Computed values

ZnCdTaN3 (C2/m) by r2SCAN -> formation energy -0.38 eV per atom
Sc2S3 (Fddd) by PBEsol -> formation energy -1.99 eV per atom; vs lab value: formation enthalpy = -1171.5 kJ/mol (298 K)
Ba2SrAu6 (P6/mmm) by WC (remark: doubtful: it includes the strain energy of another functional's geometry) -> formation energy -0.70 eV per atom
Cr₂Ir₃Rh₉Pd₂ (Fmm2) by PET-OMat-S (machine-learned potential) -> formation energy -0.05 eV per atom
La₂MoO₆ (I4₁/acd) by r²SCAN+rVV10 -> formation energy -3.22 eV per atom
Ag₂RhCl₆ (R3̄) by BEEF-vdW (remark: doubtful: it includes the strain energy of another functional's geometry) -> formation energy -0.59 eV per atom
CsRbCa₂H₆ (Fm3̄m) by r²SCAN-L -> formation energy -0.50 eV per atom
PtSnS (Pca2₁) by r²SCAN+SOC (remark: doubtful: it includes the strain energy of another functional's geometry) -> formation energy -0.65 eV per atom
Cs₂CaCl₂I₂ (I4/mmm) by GAM (remark: doubtful: it includes the strain energy of another functional's geometry) -> formation energy -1.92 eV per atom
HfZrMoO6 (Cm) by LDA (remark: doubtful: it includes the strain energy of another functional's geometry) -> formation energy -3.22 eV per atom
Ti₃NiAgAl (I4/mmm) by r2SCAN -> formation energy -0.17 eV per atom
TaCo₆Si₆ (P6/mmm) by HSE06 (remark: doubtful: it includes the strain energy of another functional's geometry) -> formation energy -0.30 eV per atom
FePd₄Co₄ (C2/m) by MACE-MPA-0 (machine-learned potential) -> formation energy 0.03 eV per atom
Sc₆Te₂Se (C2/m) by PET-MAD-S 1.6 (machine-learned potential) -> formation energy -1.02 eV per atom
Ru2RhCo3 (P3m1) by MACE-MPA-0 (machine-learned potential) -> formation energy 0.09 eV per atom
Ti₃Si₂ (P4/mbm) by r2SCAN -> formation energy -0.80 eV per atom
Ba3Al2Ge2 (Immm) by PBEsol -> formation energy -0.49 eV per atom
Ag₃Al (P6̄m2) by r²SCAN-L (remark: doubtful: it includes the strain energy of another functional's geometry) -> formation energy -0.02 eV per atom
MgZn₇SSe₇ (Cm) by r²SCAN+rVV10 (remark: doubtful: it includes the strain energy of another functional's geometry) -> formation energy -0.92 eV per atom
La₂Cu₃Si (P6₃/mmc) by r2SCAN -> formation energy -0.33 eV per atom
TaCrP (P6̄2m) by PET-OMat-S (machine-learned potential) -> formation energy -0.69 eV per atom
EuCa₂SnPb₃ (C2/c) by PBEsol -> formation energy -0.46 eV per atom
CaCu₄Zn₂ (I4/mmm) by r2SCAN -> formation energy -0.13 eV per atom
Hf₃TiSe₈ (R3̄m) by rev-vdW-DF2 -> formation energy -1.28 eV per atom
Cs₃RbIr₂Cl₂Br₁₀ (Pmm2) by r2SCAN -> formation energy -1.31 eV per atom
CsNa₂Li₃Bi₂ (P3m1) by HSE06 -> formation energy -0.48 eV per atom
Rh₈FeCo (Cmmm) by PBEsol -> formation energy 0.01 eV per atom
Ti2MoS6, sheet by r2SCAN -> formation energy -1.13 eV per atom
CaY₃ (P6̄m2) by PET-OMat-S (machine-learned potential) -> formation energy 0.05 eV per atom
MnIrCoAl (F4̄3m) by SevenNet-0 (machine-learned potential) -> formation energy -0.52 eV per atom
ZrTiNb₂N₄ (P3m1) by MS-B86bl (remark: doubtful: it includes the strain energy of another functional's geometry) -> formation energy -1.28 eV per atom
Ba₃Mo₂O₉ (R3̄c) by HSE06 -> formation energy -2.62 eV per atom